Task: estimate the HSE06 on r2SCAN geometries result for a Zn atom (bonded to 4 O; 2.53 Å from the defect) at an O vacancy holding one H (charge -1; as H on metal; the missing O was bonded to 2 Ga and 1 Zn; nearest metals Ga at 1.8 Å, Ga at 1.8 Å, Zn at 2.4 Å, Zn at 3.0 Å and Zn at 3.3 Å) in amorphous oxide of Ga and Zn in the atomic ratio 1:1 (remark: such values missed their lab check; a learned potential made the glass; metals trap two of the electrons).
Answer: zinc-67 quadrupolar coupling C_Q -29.3 MHz

Q: What does r2SCAN with semicore states give for a Zn atom (bonded to 4 O at 1.94 to 2.06 Å) in amorphous oxide of Ga and Zn in the atomic ratio 1:5 (quenched structure 7, no defects) (remark: such values missed their lab check; a learned potential made the glass)?
A: The zinc-67 quadrupolar coupling C_Q is -15.7 MHz.

Q: What does LAK on r2SCAN geometries give for a Zn atom (bonded to 5 O at 1.95 to 2.21 Å) in amorphous oxide of In and Zn in the atomic ratio 1:5 (quenched structure 6, no defects) (remark: such values missed their lab check; a learned potential made the glass; the sign means little, as η is near 1)?
A: The zinc-67 quadrupolar coupling C_Q is 9.2 MHz.

Q: What does r2SCAN with semicore states give for a Zn atom (bonded to 4 O at 1.92 to 2.02 Å) in a-InGaZnO (In:Ga:Zn = 1:3:6) (quenched structure 7, no defects) (remark: such values missed their lab check; a learned potential made the glass)?
A: The zinc-67 quadrupolar coupling C_Q is 9.5 MHz.

Q: What does r2SCAN give for a Zn atom (bonded to 4 O; 3.67 Å from the defect) at an O vacancy with one H 3.9 Å away (charge -1; as H on metal; the missing O was bonded to 4 Zn; the metals nearest to the vacant site are Zn at 1.6 Å, Zn at 1.8 Å, Zn at 1.9 Å, Zn at 2.1 Å and Zn at 2.9 Å) in amorphous Ga-Zn oxide (Ga:Zn = 1:2) (remark: such values missed their lab check; a learned potential made the glass; it may ionize in a larger cell; metals trap two of the electrons, and in HSE06 such forms are almost never as stable as charge +1)?
A: The zinc-67 quadrupolar coupling C_Q is 14.5 MHz and the asymmetry parameter η of the electric field gradient tensor is 0.52.

Task: estimate the HSE06 on r2SCAN geometries result for a Zn atom (bonded to 4 O; to 5 O without the defect; 2.41 Å from the defect) at interstitial H (charge +1; as a hydroxyl; nearest metals Zn at 2.4 Å, Zn at 2.5 Å, Zn at 2.5 Å, Zn at 2.7 Å and In at 3.2 Å) in a-InGaZnO (In:Ga:Zn = 1:1:4) (remark: such values missed their lab check; a learned potential made the glass).
Answer: zinc-67 quadrupolar coupling C_Q -21.7 MHz